[BLYP] Na2MnGe2Se6 [I4/mcm, #140] (remark: in its own antiferromagnetic order): magnetic moment per atom = 0.00 μB per atom